DFT results

MACE-MPA-0 (machine-learned potential) run on Ta2NbCo9 (R-3m), (0001) surface, 12.3 Å film finished: surface energy = 2.55 J/m2
hybrid DFT (HSE06) run on tetragonal HfCoFeSi₂ (I4̄m2, #119) finished: density of states within about 0.4 eV of the Fermi level = 0.286 states/eV per atom
PBE0-1/3 run on hexagonal Zr₂Br₃Cl₃ (P6̄2m, #189), F_Cl defect, 1 in 9 (remark: doubtful) finished: computed widest gap near the Fermi level = 2.387 eV
vdW-DF-cx run on monoclinic GaAlRh₂Ge (Cm, #8) (remark: doubtful: it includes the strain energy of another functional's geometry) finished: energy of mixing from Rh2Ga2Ge and Rh2Al2Ge in the P-3m1 structure = -2.286 meV/atom
BEEF-vdW run on rhombohedral CrMn₄Se₈ (R3̄m, #166), V_Se (q = 0) defect (4-fold site), 26-atom cell finished: density of states within about 0.4 eV of the Fermi level = 0.596 states/eV per atom, spin polarisation near the Fermi level = -21.03 %, net spin moment of the cell = 34.33 μB, largest spin moment on one atom = 3.954 μB
DFT (r2SCAN) run on tetragonal CuAgY (I4mm, #107), Sr_Y defect, 1 in 9 finished: density of states within about 0.4 eV of the Fermi level = 0.391 states/eV per atom
vdW-DF2 run on Nb2VS6 (Cm) finished: magnetic moment = 0.29 μB/atom
TM run on monoclinic SnTiHfS₆ (Cm, #8) finished: hole mass (harmonic mean over directions) = 0.892 m_e, median energy of the optical transitions = 3.650 eV
DFT (r2SCAN) run on tetragonal Ga₁₂ZrSc₃ (P4/mmm, #123) finished: density of states within about 0.4 eV of the Fermi level = 0.343 states/eV per atom
SCAN+rVV10 run on orthorhombic MoHfSi (Pnma, #62) finished: density of states within about 0.4 eV of the Fermi level = 0.407 states/eV per atom
PET-OMAD-S (machine-learned potential) run on monoclinic Al₉Ag₅Cu (C2, #5) finished: shear modulus (Hill average) = 34.72 GPa, Young's modulus (Hill average) = 93.14 GPa, highest zone-centre vibration of the computed cell = 315.2 cm⁻¹, energy of mixing from Ag2Al3 and Cu2Al3 in the Immm structure = 9.049 meV/atom, Poisson's ratio (Hill average) = 0.341, longitudinal speed of sound in a polycrystal = 4.928 km/s
hybrid DFT (HSE06) run on triclinic SnGe₄Si (P1, #1), Pb_Sn defect (next to 2 Ge and 2 Si), 1 in 4 finished: substitution energy = 0.64 eV
MACE-MPA-0 (machine-learned potential) run on tetragonal Al₈RhCo₅Mn₂ (I4/mmm, #139) finished: formation energy = -0.57 eV/atom
HISS run on monoclinic CdMgSSe(010) slab (Cm, #8), 10.4 Å film finished: electron affinity = 3.46 eV
HSE12s run on orthorhombic SnAu₄Ag₄ (Imm2, #44) finished: density of states within about 0.4 eV of the Fermi level = 0.229 states/eV per atom, energy of mixing from Au8Sn and Ag8Sn in the I4/mmm structure = -45.21 meV/atom
DFT (r2SCAN) run on monoclinic AlCoAg₂S₄ (C2, #5) finished: density of states within about 0.4 eV of the Fermi level = 0.497 states/eV per atom, spin polarisation near the Fermi level = 9.24 %, largest spin moment on one atom = 2.369 μB
DFT (PBEsol) run on monoclinic Zn₅Cd₂MgO₈ (Pm, #6), Cd_Zn (q = 0) defect (site 5 of 5), 32-atom cell, from the pure elements finished: formation energy = 0.99 eV
HSE06+D3 run on InGa3Se4 (P2/m) finished: computed smallest direct gap = 1.663 eV, hole mass (harmonic mean over directions) = 0.345 m_e
r²SCAN+rVV10 run on monoclinic AsSe₂ (C2/m, #12), two-dimensional (2D) nanosheet, 5 layers finished: electron effective mass = 0.20 m_e
PBEsol+DMFT run on cubic Fe₄MnTi (F4̄3m, #216), Sc_Ti defect, 1 in 4 finished: largest lasting moment of a d shell in the paramagnet = 3.569 μB, largest instantaneous moment of a d shell = 3.725 μB
DFT (r2SCAN) run on monoclinic InNaSeTe (Cc, #9), V_Te (q = 0) defect, 32-atom cell finished: mean outward shift of the defect site's first shell of neighbours = -0.406 Å, largest shift of a host atom = 1.350 Å
r²SCAN+rVV10 run on triclinic CaCO₃(001) slab (P1̄, #2), 18.7 Å film finished: surface energy = 0.54 J/m2 [lab value: CaCO3 (R-3c): surface energy 0.23 J/m² (single crystal, solid-vapour)]
PET-OMAD-S+D3(BJ) (machine-learned potential) run on orthorhombic ZnHg₃CdTe₅ (Imm2, #44) finished: volume = 31.9 Å³/atom
PBEsol+DMFT run on orthorhombic CoNbTe₂ (Cmce, #64) finished: largest lasting moment of a d shell in the paramagnet = 0.315 μB, largest instantaneous moment of a d shell = 1.738 μB, mass enhancement of the quasiparticles = 1.369
DFT (r2SCAN) run on hexagonal BiCo₃La₃(0001) slab (P6₃/m, #176), 6.3 Å film finished: magnetic moment = 0.05 μB/atom
BEEF-vdW run on tetragonal NiTa (P4/mmm, #123), V_Ni (q = 0) defect, 32-atom cell, Ni-rich (remark: doubtful: it includes the strain energy of another functional's geometry) finished: formation energy = 2.22 eV
DFT (r2SCAN) run on rhombohedral WCa₃O₆ (R3̄, #148), Ta_W defect (site 1 of 2), 1 in 4 finished: net spin moment of the cell = 1 μB, largest spin moment on one atom = 0.100 μB
hybrid DFT (HSE06) run on CsIF (I4/mmm), (101) surface, 8.5 Å film finished: computed smallest direct gap = 2.909 eV
DFT (PBEsol) run on monoclinic AlGaSc₂N₄ (C2/m, #12) finished: volume = 10.0 Å³/atom
HSE12s run on rhombohedral NiPtHf₂Si₂(112̄0) slab (R3m, #160), 4.2 Å film finished: ionization potential = 3.90 eV
r²SCAN+SOC run on Al5BN3As3 (P3m1), Te substituting for As (site 3 of 3), 1 in 12 finished: density of states within about 0.4 eV of the Fermi level = 0.105 states/eV per atom
DFT (r2SCAN) run on hexagonal Co₇Fe(112̄0) slab (P6̄m2, #187), 4.9 Å film finished: magnetic moment = 2.04 μB/atom